Calculated properties

Q: What does HSE06 hybrid DFT give for BCu2H2LiO10P2 (P2_12_12_1)?
A: The calculated minimum direct band gap is 4.15 eV.

Q: What does HSE06 hybrid DFT give for MgMnRbTe3 (P2_1/m)?
A: The calculated minimum direct band gap is 0.77 eV.

Task: estimate the HSE06 hybrid DFT result for ScPuF6 (Fm-3m).
Answer: calculated minimum direct band gap 4.00 eV

Q: What does HSE06 hybrid DFT give for KNaPrNbO5 (P4/nmm) (remark: 4f levels left out)?
A: The calculated minimum direct band gap is 4.81 eV.

Task: estimate the HSE06 hybrid DFT result for HoRbSnTe3 (P2_1/m) (remark: 4f levels left out).
Answer: calculated minimum direct band gap 1.38 eV, calculated Eg (with SOC) 1.24 eV and calculated Eg^dir (with SOC) 1.25 eV

Task: estimate the HSE06 hybrid DFT result for Ca2MnAl2Si3O13 (P21/m).
Answer: calculated minimum direct band gap 1.50 eV

Q: What does r2SCAN+U give for Ag3LiMn2O6 (C2/m)?
A: The calculated minimum direct band gap is 1.51 eV.

Q: What does HSE06 hybrid DFT give for O16V9Zn3 (C2)?
A: The calculated minimum direct band gap is 1.58 eV.